Calculated properties

According to r2SCAN meta-GGA, Ti10CdIn [C2/m] has a unit cell dimension a of 8.358 Å, a b-axis lattice constant of 8.279 Å, a lattice parameter c of 6.498 Å, a crystal density of 5.506 g/cm^3, an average nearest-neighbor distance of 2.868 Å and a β (conventional cell) of 108.8 deg.